Simulation summary

AM05 gives aluminium vanadate [Cmcm, No. 63] an electron band mass of 3.32 mₑ.